Within DFT (PBEsol), hexagonal Ga3Sc10As3 [#189] is found to have a C44 of 62.00 GPa and a Voigt-Reuss-Hill Poisson ratio ν_VRH of 0.201.
Within MACE-MPA-0 (machine-learned potential), tetragonal RuV8 [#139] is found to have a C44 of 48.41 GPa, a Voigt-Reuss-Hill Poisson ratio ν_VRH of 0.363, a longitudinal wave velocity of the polycrystalline aggregate of 6.543 km s⁻¹, a shear sound speed (polycrystalline) of 3.032 km s⁻¹ and a Debye temperature derived from elastic moduli of 428.0 K.
Within MACE-MPA-0 (machine-learned potential), InBiTe2 [Cm] is found to have a C44 of 12.25 GPa, a Voigt-Reuss-Hill Poisson ratio ν_VRH of 0.296, a longitudinal wave velocity of the polycrystalline aggregate of 2.496 km s⁻¹, a shear sound speed (polycrystalline) of 1.343 km s⁻¹ and a Debye temperature derived from elastic moduli of 135.5 K.
Within MACE-MPA-0 (machine-learned potential), tetragonal PtW4Ta5 [#123] is found to have a C44 of 82.24 GPa, a Voigt-Reuss-Hill Poisson ratio ν_VRH of 0.350, a longitudinal wave velocity of the polycrystalline aggregate of 4.731 km s⁻¹, a shear sound speed (polycrystalline) of 2.273 km s⁻¹ and a Debye temperature derived from elastic moduli of 295.6 K.
tetragonal Cr2LaP2 [#139] was studied in PET-OMat-S (machine-learned potential), where its C44 equals 60.81 GPa, its Voigt-Reuss-Hill Poisson ratio ν_VRH equals 0.226, its longitudinal wave velocity of the polycrystalline aggregate equals 5.130 km s⁻¹, its shear sound speed (polycrystalline) equals 3.053 km s⁻¹ and its Debye temperature derived from elastic moduli equals 388.4 K.
rhombohedral NiPt3Co3 [#160] was studied in MACE-MPA-0 (machine-learned potential), where its C44 equals 69.27 GPa, its Voigt-Reuss-Hill Poisson ratio ν_VRH equals 0.328, its longitudinal wave velocity of the polycrystalline aggregate equals 4.867 km s⁻¹, its shear sound speed (polycrystalline) equals 2.463 km s⁻¹ and its Debye temperature derived from elastic moduli equals 346.1 K.
trigonal ZnMn2O6 [#162] was studied in PET-OMat-S (machine-learned potential), where its C44 equals 54.52 GPa, its Voigt-Reuss-Hill Poisson ratio ν_VRH equals 0.299, its longitudinal wave velocity of the polycrystalline aggregate equals 6.647 km s⁻¹, its shear sound speed (polycrystalline) equals 3.556 km s⁻¹ and its Debye temperature derived from elastic moduli equals 544.3 K.
hexagonal CrTaGe [#189] was studied in MACE-MPA-0 (machine-learned potential), where its C44 equals 119.4 GPa, its Voigt-Reuss-Hill Poisson ratio ν_VRH equals 0.318, its longitudinal wave velocity of the polycrystalline aggregate equals 5.342 km s⁻¹, its shear sound speed (polycrystalline) equals 2.762 km s⁻¹ and its Debye temperature derived from elastic moduli equals 375.4 K.
Within DFT (PBEsol), TiRuRhZn [F-43m] is found to have a C44 of 103.3 GPa, a Voigt-Reuss-Hill Poisson ratio ν_VRH of 0.327, a longitudinal wave velocity of the polycrystalline aggregate of 5.875 km s⁻¹, a shear sound speed (polycrystalline) of 2.981 km s⁻¹ and a Debye temperature derived from elastic moduli of 416.4 K.
Within PET-MAD-S 1.6 (machine-learned potential), tetragonal In4Cu15 [#123] is found to have a C44 of 55.12 GPa and a Voigt-Reuss-Hill Poisson ratio ν_VRH of 0.355.
tetragonal TiHfB4 [#119] was studied in DFT (PBEsol), where its C44 equals 273.4 GPa, its Voigt-Reuss-Hill Poisson ratio ν_VRH equals 0.133, its longitudinal wave velocity of the polycrystalline aggregate equals 8.588 km s⁻¹, its shear sound speed (polycrystalline) equals 5.588 km s⁻¹ and its Debye temperature derived from elastic moduli equals 875.1 K.
MnCo6P4 [P-6m2] was studied in r2SCAN meta-GGA (remark: doubtful), where its C44 equals 96.68 GPa and its Voigt-Reuss-Hill Poisson ratio ν_VRH equals 0.288.
tetragonal Ir4MnCa2P3 [#115] was studied in PET-OMat-S (machine-learned potential) (remark: not the ground state), where its C44 equals 67.77 GPa and its Voigt-Reuss-Hill Poisson ratio ν_VRH equals 0.309.
Within SevenNet-0 (machine-learned potential), tetragonal Ga2Fe4Mn2C [#123] is found to have a C44 of 82.54 GPa and a Voigt-Reuss-Hill Poisson ratio ν_VRH of 0.317.
tetragonal Zn2Pd5Mg [#139] was studied in PET-OMAD-S (machine-learned potential), where its C44 equals 84.66 GPa, its Voigt-Reuss-Hill Poisson ratio ν_VRH equals 0.342, its longitudinal wave velocity of the polycrystalline aggregate equals 4.653 km s⁻¹, its shear sound speed (polycrystalline) equals 2.281 km s⁻¹ and its Debye temperature derived from elastic moduli equals 313.9 K.
tetragonal AuPdTi4 [#123] was studied in PET-OMat-S (machine-learned potential), where its C44 equals 83.74 GPa, its Voigt-Reuss-Hill Poisson ratio ν_VRH equals 0.358, its longitudinal wave velocity of the polycrystalline aggregate equals 4.762 km s⁻¹, its shear sound speed (polycrystalline) equals 2.236 km s⁻¹ and its Debye temperature derived from elastic moduli equals 293.0 K.
rhombohedral Zn2AgBa [#166] was studied in MACE-MPA-0 (machine-learned potential), where its C44 equals 10.78 GPa, its Voigt-Reuss-Hill Poisson ratio ν_VRH equals 0.322, its longitudinal wave velocity of the polycrystalline aggregate equals 2.991 km s⁻¹, its shear sound speed (polycrystalline) equals 1.534 km s⁻¹ and its Debye temperature derived from elastic moduli equals 171.2 K.
CoPtCu [I4mm] was studied in EAM (force field), where its C44 equals 84.66 GPa, its Voigt-Reuss-Hill Poisson ratio ν_VRH equals 0.359, its longitudinal wave velocity of the polycrystalline aggregate equals 4.130 km s⁻¹, its shear sound speed (polycrystalline) equals 1.939 km s⁻¹ and its Debye temperature derived from elastic moduli equals 281.9 K.
Ti5Co [P63/mmc] was studied in SevenNet-l3i5 (machine-learned potential), where its C44 equals 19.29 GPa, its Voigt-Reuss-Hill Poisson ratio ν_VRH equals 0.392, its longitudinal wave velocity of the polycrystalline aggregate equals 5.472 km s⁻¹, its shear sound speed (polycrystalline) equals 2.306 km s⁻¹ and its Debye temperature derived from elastic moduli equals 305.8 K.
Within SevenNet-l3i5 (machine-learned potential), tetragonal CuNi4Co3 [#99] is found to have a C44 of 112.1 GPa and a Voigt-Reuss-Hill Poisson ratio ν_VRH of 0.304.
rhombohedral In3MgSr4 [#166] was studied in PET-OMat-S (machine-learned potential), where its C44 equals 11.05 GPa, its Voigt-Reuss-Hill Poisson ratio ν_VRH equals 0.286, its longitudinal wave velocity of the polycrystalline aggregate equals 3.121 km s⁻¹, its shear sound speed (polycrystalline) equals 1.708 km s⁻¹ and its Debye temperature derived from elastic moduli equals 174.4 K.
Al2Te3 [R-3] was studied in DFT (PBEsol), where its C44 equals 18.89 GPa, its Voigt-Reuss-Hill Poisson ratio ν_VRH equals 0.255, its longitudinal wave velocity of the polycrystalline aggregate equals 3.629 km s⁻¹, its shear sound speed (polycrystalline) equals 2.082 km s⁻¹ and its Debye temperature derived from elastic moduli equals 230.8 K.
Within PET-OMAD-S (machine-learned potential), tetragonal CuAg3La4 [#123] is found to have a C44 of 19.25 GPa, a Voigt-Reuss-Hill Poisson ratio ν_VRH of 0.411, a longitudinal wave velocity of the polycrystalline aggregate of 3.059 km s⁻¹, a shear sound speed (polycrystalline) of 1.187 km s⁻¹ and a Debye temperature derived from elastic moduli of 135.9 K.
Within DFT (PBEsol), CsRbTe [P4/nmm] is found to have a C44 of 4.48 GPa, a Voigt-Reuss-Hill Poisson ratio ν_VRH of 0.321, a longitudinal wave velocity of the polycrystalline aggregate of 2.278 km s⁻¹, a shear sound speed (polycrystalline) of 1.169 km s⁻¹ and a Debye temperature derived from elastic moduli of 103.7 K.